Task: estimate the LAK on r²SCAN geometries result for an O atom (bonded to 3 Ga; to 4 Ga without the defect; 3.99 Å from the defect) at an O vacancy holding one H (charge -1; as H on metal; the missing O was bonded to 2 Ga and 1 Zn; nearest metals Ga at 1.7 Å, Zn at 2.0 Å, Ga at 2.5 Å, Zn at 3.0 Å and Ga at 3.1 Å) in Ga-Zn-O in the amorphous phase (Ga:Zn at. ratio 2:1) (remark: such values missed their lab check; a learned potential made the glass; metals trap two of the electrons).
Answer: ¹⁷O quadrupole coupling constant (C_Q) 4.56 MHz

Task: estimate the LAK on r²SCAN geometries result for an O atom (bonded to 1 Ga and 3 Zn; 2.88 Å from the defect) at an O vacancy (charge +2; the missing O was bonded to 1 Ga and 3 Zn; nearest metals Zn at 2.3 Å, Zn at 2.5 Å, Zn at 2.6 Å, Ga at 2.8 Å and Zn at 3.2 Å) in amorphous In-Ga-Zn oxide (In:Ga:Zn = 1:3:6) (remark: such values missed their lab check; a learned potential made the glass; includes a lasting rearrangement of the glass).
Answer: ¹⁷O quadrupole coupling constant (C_Q) -1.00 MHz